{"formula": "tetragonal HfSc3Ta4Ga4", "sg": "I4mm", "xc": "r²SCAN", "remark": "doubtful", "alloy formation enthalpy from the P4/nmm parent compounds ScTaGa and HfTaGa [meV per atom]": 10.71}